non-crystalline SiO2 with 4.1 surface OH groups per square nanometer, reaction O-H* + HfCpCl3 → O-HfCl3* + CpH (HfCpCl3 = trichloro(cyclopentadienyl)hafnium), 1.45 nm² cell, gas at 10 Pa / transition-state theory on HSE06-D3(BJ)//r2SCAN+rVV10 (remark: r2SCAN+rVV10 missed its lab check on sticking probabilities; one patch of a glass that a learned potential made; the adsorbed and transition states count from slightly different forms of the surface; the reference surface relaxed to a lower form; the slab has a lower form; with estimated vibrations) / base-10 logarithm of the unimolecular rate constant from the adsorbed state in s⁻¹ at 250 °C: 2.0